Calculated properties

tetragonal hafnium dioxide, V<sub>Hf</sub><sup>0</sup>, 48-site supercell
functional: r²SCAN+D3(BJ)-ATM
M<sub>tot</sub> per cell: 4 Bohr magnetons
largest on-site spin moment: 0.660 Bohr magnetons

Cd<sub>5</sub>ZnS<sub>5</sub>Se [P3m1], In<sub>Cd</sub> (site 2 of 5), 1-in-20 replacement
functional: DFT (PBE)
remark: doubtful: the moment doesn't fit the electron count, so bands are partly filled on this k-mesh
M<sub>tot</sub> per cell: 0.770 Bohr magnetons
largest on-site spin moment: 0.080 Bohr magnetons

Ba<sub>2</sub>MnO<sub>3</sub> [C2/c], V<sub>Mn</sub><sup>0</sup>, 24-site supercell
functional: PBEsol+U
remark: not the ground state
M<sub>tot</sub> per cell: 13 Bohr magnetons
largest on-site spin moment: 4.382 Bohr magnetons

tellurium(IV) oxide [P4<sub>3</sub>2<sub>1</sub>2], P<sub>O</sub>, 1-in-16 replacement
functional: DFT (PBEsol)
M<sub>tot</sub> per cell: 1 Bohr magnetons
largest on-site spin moment: 0.258 Bohr magnetons